DFT results

Calculations on Ni2CuIn (space group P4/mmm) (on the lattice of Pd2CuIn) with HSE12s yield a density of states within about 0.2 eV of the Fermi level of 0.247 states/eV per atom, a spin polarisation near the Fermi level of -8.09 % and a largest spin moment on one atom of 1.016 μB. With HISS, we obtain for B1 InAs (-4.5% axial strain in the [110] direction) a density of states within about 0.2 eV of the Fermi level of 0.408 states/eV per atom, a mean Fermi velocity of 8.999 10⁵ m/s and a uniaxial stress, positive in tension of -4.000 GPa. With revTPSS, we obtain for TiPdCuAu (space group I-4m2) a density of states within about 0.2 eV of the Fermi level of 0.666 states/eV per atom, a mean Fermi velocity of 2.586 10⁵ m/s, a spin polarisation near the Fermi level of 39.92 % and a largest spin moment on one atom of 0.361 μB. Calculations on NiPdSi2 (space group No. 26) with r2SCAN meta-GGA yield a density of states within about 0.2 eV of the Fermi level of 0.236 states/eV per atom. With DFT-LDA, we obtain for TaV3CN3 (space group P4mm) a density of states within about 0.2 eV of the Fermi level of 0.761 states/eV per atom. Calculations on PdHf8 (space group No. 139) with DFT-LDA yield a density of states within about 0.2 eV of the Fermi level of 1.192 states/eV per atom. Calculations on Cu3SeF2 (space group Immm) (on the lattice of Ag3SeF2) with HISS (remark: doubtful: it relaxed to a cell whose proportions differ from the given one's by over 8%) yield a density of states within about 0.2 eV of the Fermi level of 0.159 states/eV per atom. With LDA+SOC, we obtain for NiFe5 (space group No. 123) (+3% [001] uniaxial strain, lateral dimensions fixed) (remark: not the ground state) a density of states within about 0.2 eV of the Fermi level of 0.960 states/eV per atom, a largest spin moment on one atom of 2.385 μB and a largest orbital moment on one atom, in size of 0.061 μB. With OFR2, we obtain for AgPdSc (space group No. 63) (in the unit cell of ScPdZn) a density of states within about 0.2 eV of the Fermi level of 0.564 states/eV per atom. With DFT-LDA, we obtain for β-WB (space group No. 63) (+1.2% axial strain in the [010] direction) a density of states within about 0.2 eV of the Fermi level of 0.411 states/eV per atom and a mean Fermi velocity of 6.565 10⁵ m/s. With r2SCAN meta-GGA, we obtain for Sn2Al3RuZr3 (space group No. 189) a density of states within about 0.2 eV of the Fermi level of 0.554 states/eV per atom. With DFT-LDA, we obtain for CuZrHf2N (space group No. 123) a density of states within about 0.2 eV of the Fermi level of 0.470 states/eV per atom. With DFT-LDA, we obtain for NbCu (space group P4/mmm) a density of states within about 0.2 eV of the Fermi level of 0.780 states/eV per atom and a mean Fermi velocity of 5.720 10⁵ m/s. Calculations on AuV (space group No. 65) with DFT (PBEsol) yield a density of states within about 0.2 eV of the Fermi level of 1.131 states/eV per atom, a mean Fermi velocity of 2.493 10⁵ m/s, a Drude plasma energy (mean over directions) of 4.326 eV and a resistivity times mean free path, ρλ (mean over directions) of 8.382 10⁻¹⁶ Ω m². With HISS+SOC, we obtain for ZnRhSr2 (space group No. 38) a density of states within about 0.2 eV of the Fermi level of 0.478 states/eV per atom and a mean Fermi velocity of 4.513 10⁵ m/s. With BEEF-vdW, we obtain for GeSi6C (space group P3m1) a density of states within about 0.2 eV of the Fermi level of 0.093 states/eV per atom.